DFT results

* Ba4MgSi2N6 (Fddd, no. 70): r2SCAN+rVV10 mass per unit volume 5.25 g/cm^3, decomposition energy (negative if stable) -10 meV/atom, cohesive energy (E_coh) 5.00 eV per atom
* Cu2HgSe3 (R3m): r2SCAN+rVV10 mass per unit volume 6.90 g/cm^3, decomposition energy (negative if stable) 133 meV/atom, cohesive energy (E_coh) 2.93 eV per atom, D(E_F) 0.42 per eV per atom
* ScInS3 (Cmc21, no. 36): r2SCAN mass per unit volume 3.53 g/cm^3, decomposition energy (negative if stable) 45 meV/atom, cohesive energy (E_coh) 4.49 eV per atom
* Zr15NbO32 (P1): r2SCAN mass per unit volume 5.80 g/cm^3, decomposition energy (negative if stable) 9 meV/atom, cohesive energy (E_coh) 7.48 eV per atom
* Sr32NbV7N32 (P1, no. 1): r2SCAN mass per unit volume 4.55 g/cm^3, decomposition energy (negative if stable) 25 meV/atom, cohesive energy (E_coh) 4.57 eV per atom
* RhAl2 (Fd-3m, no. 227): r2SCAN mass per unit volume 5.84 g/cm^3, decomposition energy (negative if stable) 33 meV/atom, cohesive energy (E_coh) 5.05 eV per atom, D(E_F) 0.37 per eV per atom
* Zr2GeAsTe2 (P-4m2): optB86b-vdW mass per unit volume 6.98 g/cm^3, decomposition energy (negative if stable) 12 meV/atom, D(E_F) 0.28 per eV per atom
* ZrTiZnN (P63mc, no. 186): r2SCAN mass per unit volume 6.18 g/cm^3, decomposition energy (negative if stable) 160 meV/atom, cohesive energy (E_coh) 5.21 eV per atom, D(E_F) 0.45 per eV per atom